DFT-r2SCAN predicts that ordered SrS₀.₂₅Se₀.₇₅ (R-3m, #166) has an enthalpy of formation of -2.40 eV atom⁻¹.
DFT-r2SCAN gives ordered Cd₀.₇₅Hg₀.₂₅Se (R3m, #160) an enthalpy of formation of -0.63 eV atom⁻¹.